Computed values

According to MACE-MPA-0 (machine-learned potential), Zn3Ga2O6 (R3m, No. 160) (under biaxial strain of +1% in the (0001) plane) has an elastic strain energy of 1.971 meV atom⁻¹ and an average of the two in-plane principal stresses (tension taken as positive) of 2.672 GPa. According to PET-OMAD-S (machine-learned potential), lutetium nickel borocarbide (I4/mmm, No. 139) (+3.6% biaxial strain parallel to (110), zero out-of-plane strain) has an elastic strain energy of 36.43 meV atom⁻¹ and an average of the two in-plane principal stresses (tension taken as positive) of 14.54 GPa. At the DFT-LDA level, cadmium(II) chloride (R-3m, No. 166) (+2% biaxial strain parallel to (0001), zero out-of-plane strain) shows an elastic strain energy of 4.877 meV atom⁻¹ and an average of the two in-plane principal stresses (tension taken as positive) of 1.600 GPa. At the PET-OMat-S (machine-learned potential) level, 14H-SiC (P3m1) (+0.8% uniaxial strain along [1-100]) shows an elastic strain energy of 0.921 meV atom⁻¹ and a uniaxial tensile stress (negative in compression) of 3.553 GPa. At the PW91 level, NaCl-type sodium bromide (+4.5% biaxial strain parallel to (001), zero out-of-plane strain) shows an elastic strain energy of 12.06 meV atom⁻¹ and an average of the two in-plane principal stresses (tension taken as positive) of 1.642 GPa. At the r2SCAN meta-GGA level, a sheet of MoTe4Br (-1% uniaxial strain in its plane, at right angles to a shortest lattice vector) shows an elastic strain energy of 0.196 meV atom⁻¹ and a uniaxial membrane stress (negative in compression) of -0.133 N/m. According to DFT-LDA, a free-standing 2D crystal of MnPTe3 (biaxially strained in plane by -1.5%) (remark: doubtful) has an elastic strain energy of 5.316 meV atom⁻¹. At the AM05 level, hafnium zirconate (P-4m2, No. 115) ([110]–[001] shear strain: +1.12%) shows an elastic strain energy of 0.167 meV atom⁻¹ and a τ_shear of 0.374 GPa. At the MS2 level, A-type yttrium(III) oxide (P-3m1, No. 164) (+3% biaxial strain parallel to (11-20), zero out-of-plane strain) shows an elastic strain energy of 21.52 meV atom⁻¹ and an average of the two in-plane principal stresses (tension taken as positive) of 8.443 GPa. At the PET-OMat-S (machine-learned potential) level, copper(II) oxide (P4_2/mmc, No. 131) (+2% [100] uniaxial strain) shows an elastic strain energy of 2.129 meV atom⁻¹ and a uniaxial tensile stress (negative in compression) of 3.001 GPa. According to GFN1-xTB (tight binding), SnSi3 (R3m, No. 160) (under biaxial strain of -1.5% in the (0001) plane) has an elastic strain energy of 4.752 meV atom⁻¹ and an average of the two in-plane principal stresses (tension taken as positive) of -2.078 GPa. At the PET-OMat-S (machine-learned potential) level, Mo4As3P (C2) (-0.5% biaxial strain in the (100) plane) shows an elastic strain energy of 1.001 meV atom⁻¹ and an average of the two in-plane principal stresses (tension taken as positive) of -1.993 GPa. According to PET-OMat-S (machine-learned potential), Li2MnN2 (P-3m1) (+1.5% uniaxial strain along [1-100]) has an elastic strain energy of 1.823 meV atom⁻¹ and a uniaxial tensile stress (negative in compression) of 4.601 GPa. At the PET-OMat-S (machine-learned potential) level, CoNiSi2As2 (R3m) (+1.2% shear strain between [1-100] and [11-20]) shows an elastic strain energy of 0.081 meV atom⁻¹ and a τ_shear of 0.144 GPa. According to MACE-MPA-0 (machine-learned potential), CaIn2Si2 (P4mm, No. 99) (+3% biaxial strain parallel to (001), zero out-of-plane strain) has an elastic strain energy of 9.324 meV atom⁻¹ and an average of the two in-plane principal stresses (tension taken as positive) of 1.637 GPa. According to GFN1-xTB (tight binding), W2S3Se (P3m1, No. 156) (+1% biaxial strain parallel to (0001), zero out-of-plane strain) has an elastic strain energy of 2.493 meV atom⁻¹ and an average of the two in-plane principal stresses (tension taken as positive) of 2.253 GPa.